{"formula": "Ni3Si", "sg": "Pm-3m", "case": "In on Si's site, rich limits set by the pure elements or spontaneous vacancies, ignoring other compounds", "xc": "PBEsol on r2SCAN geometries", "remark": "not checked against measurements", "solution energy (Ni-rich, In from bulk In) [eV]": 0.08, "solution energy (Si-rich, In from bulk In) [eV]": 2.20}
{"formula": "SiO2", "case": "knocked-on silicon atom, α-quartz type, PKA coordinated by 4 O, 180-atom supercell, 0 K, recoil direction [-0.41 0.18 0.24 -1], 51° from the direction to a bonded neighbor, impact parameter 1.2 Å with the O atom 1.1 Å ahead, PKA energy 32.6 eV, single trajectory", "xc": "r2SCAN molecular dynamics", "potential energy over the perfect crystal's (at 3.76 fs) [eV]": 4.98, "potential energy over the perfect crystal's (at 5.31 fs) [eV]": 7.02, "potential energy over the perfect crystal's (at 7.77 fs) [eV]": 8.27, "potential energy over the perfect crystal's (at 11.35 fs) [eV]": 10.66, "potential energy over the perfect crystal's (at 16.16 fs) [eV]": 14.71, "potential energy over the perfect crystal's (at 25.31 fs) [eV]": 21.64}
{"formula": "interstitial H near the pseudomorphic In0.5Ga0.5As/InP(001) interface", "case": "depth 3.1 Å in In0.5Ga0.5As from interface 1, As-bonded (1) at charge +1, Ga-bonded (1) at charge -1", "xc": "HSE06", "remark": "one site in one model", "net spin moment (charge state 0) [μB]": 1, "length of the H atom's shortest bond, to As (charge state 0) [Å]": 1.701, "intrinsic atomic orbital (IAO) charge of the H atom (charge state 0) [e]": -0.06, "largest Hirshfeld spin of one atom, on As (charge state 0) [μB]": 0.30}
{"formula": "amorphous In-Zn oxide (In:Zn = 1:2)", "case": "O atom (bonded to 2 In and 2 Zn; 2.64 Å from the defect) at interstitial H (charge -1; as H on metal; nearest metals In at 1.8 Å, Zn at 1.9 Å, Zn at 2.1 Å, In at 2.9 Å and In at 2.9 Å)", "xc": "LAK on r2SCAN geometries", "remark": "such values missed their lab check; a learned potential made the glass; usually not the lowest form at this charge", "quadrupole coupling C_Q of ¹⁷O [MHz]": -2.74}